Computed values

crystal	symmetry	theory	result	experiment
TlFe2S3	#11	r²SCAN	volumetric mass density 4.94 g/cc; energy above the convex hull of competing phases -21 meV atom⁻¹	TlFe2S3 (picotpaulite): density = 5.23 g/cm³
LiAgO2	#131	r²SCAN	volumetric mass density 5.28 g/cc; energy above the convex hull of competing phases -8 meV atom⁻¹; cohesive energy of the solid 3.43 eV atom⁻¹	-